* Ti-alloyed polar Pca2₁ Hf0.5Zr0.5O2 with Ti on 6.25% of cation sites, (001) epitaxial film, biaxial strain of +2%, alloy modelled by one Hf15Zr15Ti2O64 SQS, spatially uniform switching where the spacer layers turn polar and the polar layers turn into spacers: HSE06 on r2SCAN+rVV10 geometries calculated band gap (at the transition state) 4.75 eV